DFT results

[DFT (r2SCAN)] HfTi2AlN (space group P4/mmm): plasma frequency = 1.93 eV, rms Fermi velocity = 2.00 ×10⁵ m/s, resistivity times mean free path = 30.0 ×10⁻¹⁶ Ω m², lowest plasma frequency = 1.87 eV, highest plasma frequency = 1.96 eV, resistivity times mean free path along best axis = 28.1 ×10⁻¹⁶ Ω m²